LiLa2NbO6 in P21/c, monoclinic, +1% isotropic strain within the (001) plane by r2SCAN+D3(BJ) => energy relative to the unstrained cell 1.339 meV/atom, mean in-plane stress, positive in tension 1.663 GPa
ZnCdTe2 in Pmc21, orthorhombic by r2SCAN (remark: without LO-TO splitting) => top optical phonon 176 cm-1